| compound | system | functional | remark | result |
|---|---|---|---|---|
| α-cristobalite SiO$_{2}$(101) with a single-silanol density of 4.9 nm⁻² | band of the umbrella of CH3 bonded to N (mixed with the antisymmetric deformation of CH3 bonded to N; 7 modes per cell) at the reacting site after the step Hf-O-H* + Zr(NMe2)4 → Hf-O-Zr(NMe2)3* + HNMe2 (earlier: HfCl4 binds at O-H and loses Cl as HCl, then H2O replaces the grafted group's Cl with OH, releasing HCl (three times)), in-plane cell area of 1.6 nm² | r²SCAN+rVV10 | not checked against measurements; the product may have lower forms | IR band intensity per simulation cell (electric field along the surface normal) 18 km/mol |
| bare beta-Si$_{3}$N$_{4}$ (0001) | band of the symmetric C-H stretch of CH3 bonded to Si (one mode per cell) at the reacting site after the step SiMe3(NMe2) → SiMe3* + NMe2*, in-plane cell area of 1.5 nm² | GGA-PBEsol | not checked against measurements; the product may have lower forms; rough, from few k-points | integrated IR absorption intensity per cell, summed over both in-plane polarisations 0.4 km/mol |
| clean Si(100)-p(2×2) with buckled dimers | band of the antisymmetric deformation of CH3 bonded to C (mixed with the antisymmetric deformation of CH3 bonded to N; scissor of CH2 bonded to C and N; 8 modes per cell) at the reacting site after the step Hf(NEtMe)4 → Hf(NEtMe)3* + NEtMe*, in-plane cell area of 1.2 nm² | r²SCAN+rVV10 | not checked against measurements; the product may have lower forms | IR band intensity per simulation cell (electric field along the surface normal) 1.4 km/mol |
| bare (111)-oriented Ir | band of the antisymmetric C-H stretch of CH2 bonded to C and Ir (one mode per cell) at the reacting site after the step ZnEt2 → ZnEt* + Et*, in-plane cell area of 1.0 nm² | r²SCAN+rVV10 | not checked against measurements; noisy force constants; the product may have lower forms | IR band intensity per simulation cell (electric field along the surface normal) 0.0 km/mol |